{"formula": "AlBiFe2O6", "sg": "R3", "case": "with the lattice vectors of TiBiFe2O6", "xc": "r2SCAN", "highest spin moment of any atom [Bohr magnetons]": 3.977}
{"formula": "half-Heusler HfPtGe", "xc": "AM05", "mean atomic volume [Å³/atom]": 19}
{"formula": "MgZnSn2O6", "sg": "R3", "case": "(0001) plane strained biaxially by +2.4%", "xc": "PBEsol", "calculated energy gap [eV]": 1.6}
{"formula": "HfS2", "case": "2D slab", "xc": "HSEsol", "calculated lowest direct bandgap [eV]": 2.934}